* InSc₂N₃ (space group P-3m1): MACE-MPA-0+D3(BJ) (machine-learned potential) ΔEf -1.3 eV per atom
* GaB₅N₃P₃ (space group P-6m2): LDA (remark: doubtful: it includes the strain energy of another functional's geometry) ΔEf 0.0 eV per atom
* ZnSnN₂ (space group P3m1): PET-OMAD-S+D3(BJ) (machine-learned potential) ΔEf 0.0 eV per atom
* AgCo₂AsO₄ (space group Pmn2₁): PBE+U ΔEf -1.2 eV per atom
* Hf₂ZrMoO₈ (space group P2): r2SCAN (remark: doubtful: it includes the strain energy of another functional's geometry) ΔEf -3.3 eV per atom
* Ta₅CrC₃Si₃ (space group Cm): PBE (remark: doubtful: it includes the strain energy of another functional's geometry) ΔEf -0.3 eV per atom
* CoNi2B3 (space group Cmcm): PBEsol ΔEf -0.4 eV per atom
* ordered Hg₀.₅Zn₀.₅S₀.₃₇₅Te₀.₆₂₅ (space group P3m1): PET-MAD-S 1.6+D3(BJ) (machine-learned potential) ΔEf -0.4 eV per atom
* Ag2BiPS4 (space group C2/m): PBE (remark: doubtful: it includes the strain energy of another functional's geometry) ΔEf 0.0 eV per atom
* SiZr₂TiO₈ (space group I-4): WC ΔEf -3.3 eV per atom
* GaYO₃ (space group R-3c): PBE ΔEf -2.6 eV per atom
* Co2GaO4 (space group I41/amd): PBE+U ΔEf -1.6 eV per atom